{"formula": "RaAg2GeS4", "sg": "I222, orthorhombic", "xc": "r2SCAN+rVV10", "net moment [μB per atom]": 0.0}
{"formula": "Ba2IrTaO6", "sg": "Fm-3m", "case": "(311) surface", "xc": "PBEsol", "surface energy [J/m²]": 1.5}
{"formula": "Ti-Ni-Ag compound Ti4NiAg4", "sg": "I4/mmm, tetragonal", "xc": "r2SCAN", "remark": "the magnetic order is undecided", "largest atomic moment [μB]": 0.29, "magnetisation [T]": 0.00, "size of the spin polarisation at Fermi level [%]": 0.00, "lead of parallel spins over the best other order [meV per magnetic atom]": -2}
{"formula": "spinel CdCr2Se4", "sg": "Fd-3m", "case": "(311) surface", "xc": "r2SCAN", "remark": "may be polar", "surface energy [J/m²]": 0.7}
{"formula": "2H-VS2(0001) slab", "xc": "r2SCAN+rVV10", "surface energy [J/m²]": 0.2}
{"formula": "rock-salt ZrN", "sg": "Fm-3m", "xc": "PBEsol", "bulk modulus [GPa]": 270, "observed": "bulk modulus 248 GPa"}
{"formula": "Ti8TaW11N20 (titanium tantalum tungsten nitride)", "sg": "Pm, monoclinic", "xc": "r2SCAN", "net moment [μB per atom]": 0.0}
{"formula": "Zr-Cu-Zn compound ZrCu2Zn", "sg": "Fm-3m, cubic", "case": "(311) face", "xc": "r2SCAN", "surface energy [J/m²]": 1.9}